Simulation summary

Compound, Symmetry, System, Theory, Remark, Result
gas-phase reaction Zr(NiPr2)(OMe)3 → ZrH(OMe)3 + iPrN=CMe2, -, -, CCSD(T)//PBE0-D3(BJ), not checked against measurements; the saddle lies below the separated products, activation enthalpy at 298 K (one step) 154.8 kJ/mol
Ni-Al compound Ni₅Al₃, Cmmm, "relaxed using the r2SCAN functional, c the shortest axis and b the longest", PBEsol + Boltzmann transport with a constant mean free path, not checked against measurements, "transverse orbital magnetoresistance Δρ/ρ (averaged over three axes, with field times mean free path at 100 T nm) 1.4 %; transverse orbital magnetoresistance Δρ/ρ (averaged over three axes, with field times mean free path at 1000 T nm) 33 %; longitudinal orbital magnetoresistance Δρ/ρ (averaged over three axes, with field times mean free path at 100 T nm) 0.65 %; longitudinal orbital magnetoresistance Δρ/ρ (averaged over three axes, with field times mean free path at 1000 T nm) 17 %"